{"compound": "ZrTiSi₂", "space_group": "Pmmm", "method": "WC", "DOS within ~0.4 eV of E_F [states/eV per atom]": 0.573}
{"compound": "Ti₂Fe₃As₂", "space_group": "R3m", "method": "HSE06", "atomic volume [Å³ per atom]": 12.6}